Relaxed structures from a DFT study of the gas-phase protolysis SiH2I2 + (CH3)3CNH2 → SiH2INHC(CH3)3 + HI

They can include metastable forms and fragments. Learned potentials proposed many of the starting structures.

A free molecule (4 C, 12 H, 1 I, 1 N and 1 Si atoms, singlet), relaxed in ωB97X-D3(BJ):
19
pbc="F F F"
C 0.655 0.646 1.437
H 1.21 1.598 1.478
H 1.366 -0.18 1.587
H -0.063 0.636 2.273
C -0.077 0.493 0.095
C -1.072 1.646 -0.094
H -1.598 1.547 -1.056
H -1.825 1.644 0.711
H -0.556 2.619 -0.071
C 0.932 0.485 -1.055
H 1.664 -0.332 -0.942
H 1.494 1.431 -1.07
H 0.425 0.369 -2.025
N -0.834 -0.773 0.079
H -1.534 -0.807 0.808
Si -0.349 -2.287 -0.522
H 0.043 -2.234 -1.945
H -1.474 -3.219 -0.29
I 1.593 -3.282 0.602
